Computed values

HSE06 hybrid DFT run on YSb3Te6, nanosheet, lattice fixed to that of BiSb3Te6 (remark: doubtful) finished: electron affinity = 4.4 eV
PBE+U run on Eu2Hg6Al [C2/m] finished: volume = 27 Å³ per atom
LDA+U run on AsMn2SbO6 [R3m] finished: density of states within about 0.2 eV of the Fermi level = 0.132 states/eV per atom, spin polarisation near the Fermi level = 100 %, largest spin moment on one atom = 3.951 μB
AM05 run on InBC [P-6m2] (remark: doubtful) finished: density of states within about 0.2 eV of the Fermi level = 0.272 states/eV per atom
PET-OMAD-S+D3(BJ) (machine-learned potential) run on ordered In0.5Ga0.5Sb0.5As0.5 [P3m1] finished: formation energy = -0.1 eV per atom
r2SCAN meta-GGA run on B3 AgBr finished: electron effective mass = 0.24 electron masses; vs experimental value: AgBr (Fm-3m): electron mass = 0.29 m_e (polaron)
PW91 run on simple cubic Sb (remark: doubtful) finished: density of states within about 0.2 eV of the Fermi level = 0.472 states/eV per atom
PW91 run on WTi3Si4 [Pmmm] finished: volume = 15 Å³ per atom
GW (G0W0 from PBE) run on Sr2OTe [R-3m] finished: calculated smallest direct gap = 2.075 eV
DFT-LDA run on Ni2CoSi6 [Immm] finished: density of states within about 0.2 eV of the Fermi level = 0.168 states/eV per atom
GGA-PBEsol run on AuPAsI [Pmm2] finished: lowest optical phonon at the zone centre (negative if imaginary) = 24.73 cm⁻¹
GGA-PBE run on ordered Ge0.625Si0.375 [P3m1], pressurized to 6 GPa finished: lowest optical phonon at the zone centre (negative if imaginary) = 46.67 cm⁻¹
PET-OMAD-S (machine-learned potential) run on MoCSi [I4mm] finished: volume = 12 Å³ per atom
GGA-PBEsol run on CaCu5-type Co5La [P6/mmm], +2% biaxial strain in (0001), no Poisson relaxation finished: magnetic moment = 1.2 μB per atom; vs experimental value: unstrained Co5La (CaCu5 type, P6/mmm): saturation moment per atom = 1.18 μB
DFT-LDA run on wurtzite GaAs finished: calculated smallest direct gap = 0.499 eV; vs experimental value: GaAs (F-43m): band gap = 1.5 eV (300 K)
GGA-PBEsol run on AlGa2P2As [P3m1], pressurized to 4 GPa finished: volume = 20 Å³ per atom
GGA-PBEsol run on Pd3FeMn2 [Cmmm], +3.6% shear deformation between [100] and [001] finished: density of states within about 0.2 eV of the Fermi level = 0.911 states/eV per atom, spin polarisation near the Fermi level = -63.46 %, largest spin moment on one atom = 3.673 μB, energy relative to the unstrained cell = 5.001 meV/atom, shear stress = 3.224 GPa
GGA-PBEsol run on Zn4CdMgO6 [P2/m] finished: shear modulus (Hill average) = 63.40 GPa, Young's modulus (Hill average) = 169.5 GPa, Poisson's ratio (Hill average) = 0.337, longitudinal speed of sound in a polycrystal = 6.221 km/s, transverse speed of sound in a polycrystal = 3.086 km/s
HSE06 hybrid DFT run on ordered W0.5Mo0.5S2, nanosheet, under an in-plane biaxial strain of -0.5% finished: calculated band gap = 2.3 eV
PBE+U run on ZnBeS2 [R3m], +3% biaxial strain in (0001), no Poisson relaxation finished: hole mass (harmonic mean over directions) = 0.487 m_e, energy relative to the unstrained cell = 16.33 meV/atom, mean in-plane stress, positive in tension = 4.969 GPa
GGA-PBEsol run on HfWSi2O8 [Imm2], -1% biaxial strain parallel to (001) (remark: doubtful: the gap is so narrow that the bands may be inverted) finished: electron effective mass = 1.57 electron masses
PBE0 run on Sr2GeMnO6 [P-3m1], lattice fixed to that of Sr2PbMnO6 finished: magnetic moment = 0.3 μB per atom
DFT-LDA run on ordered Zr0.25Ti0.75Si0.75Ge0.25 [Pm], +2.4% biaxial strain parallel to (001) finished: density of states within about 0.2 eV of the Fermi level = 0.322 states/eV per atom
GW (G0W0 from PBE) run on LaLi3PSb [P3m1] finished: calculated band gap = 0.6 eV
optB88-vdW run on WSiC2 [P6_3mc], +3% axial strain in the [11-20] direction finished: density of states within about 0.2 eV of the Fermi level = 0.341 states/eV per atom
GGA-PBE run on Mn9BaAs5 [P6_3/mmc] finished: lattice constant a = 7.169 Å, lattice constant c = 10.69 Å
GGA-PBE run on In9MgLa2 [P-3m1], -3% biaxial strain parallel to (0001) finished: volume = 26 Å³ per atom
GFN1-xTB (tight binding) run on Ga2Al2SbAs3 [R3m] finished: elastic constant C44 = 22.34 GPa
MACE-MPA-0 (machine-learned potential) run on La2FeAlO6 [P4/mmm] finished: shear modulus (Hill average) = 103.1 GPa, Young's modulus (Hill average) = 259.3 GPa, elastic constant C11 = 307.0 GPa, elastic constant C12 = 111.6 GPa, elastic constant C13 = 116.6 GPa, elastic constant C33 = 300.1 GPa
r2SCAN meta-GGA run on Nb2CGa MAX phase [P6_3/mmc] finished: density = 7.686 g/cm³, mean distance to the nearest neighbour = 2.345 Å, lattice constant a = 3.139 Å, lattice constant c = 13.55 Å, mean distance from the Ga site to its 6 nearest neighbours = 2.825 Å; vs experimental value: density = 7.73 g/cm³, a = 3.13 Å (H phase (Cr2AlC type))
rev-vdW-DF2 run on NiClBr [R3m] finished: volume = 21 Å³ per atom
GFN1-xTB (tight binding) run on ZrW3Se8 [Pmm2] finished: density of states within about 0.4 eV of the Fermi level = 0.314 states/eV per atom